First-principles data

| formula | space group | method | shear modulus [GPa] | modulus of elasticity [GPa] |
|---|---|---|---|---|
| hexagonal Mo₂Te₃Se | P6₃/mmc | r2SCAN+rVV10 | 29 | 71 |
| orthorhombic BaOsIrB₂ | Fdd2 | DFT-r2SCAN | 67 | 177 |
| orthorhombic HfSn₂SeS₃ | Pnma | r2SCAN+rVV10 | 22 | 55 |
| Ag4CdP12 | P21/c | DFT-r2SCAN | 29 | 77 |
| GeOF2 | Pna21 | DFT-r2SCAN | 4 | 12 |
| rhombohedral TiTa₇ | R3̄m | DFT-r2SCAN | 55 | 151 |
| CaYNbVO6 | Pc | r2SCAN+U | 83 | 214 |
| triclinic GeTe₂Se₂S₆O₁₈F₆ | P1̄ | r2SCAN+D4 | 6 | 14 |